Q: What does rVV10 give for the (110) surface of UAu2Al2 in Cmme (film thickness 8.5 Å) (remark: not the ground state)?
A: The net magnetic moment is 0.59 μB per atom.

Task: estimate the r2SCAN+D3(BJ) result for TiNbSi in P-62m.
Answer: theoretical band gap 0.00 eV

Q: What does rVV10 give for a N dopant on a S site (NS) (site 6 of 10) in ZrTi2Sn2S10 in P3m1 (1 out of 30)?
A: The net spin moment of the cell is 1 μB and the largest spin moment on one atom is 0.592 μB.

Q: What does HSE06 give for the (100) surface of Zr2Ta3Ge4 in P21/c (13.0 Å film)?
A: The theoretical band gap is 0.00 eV.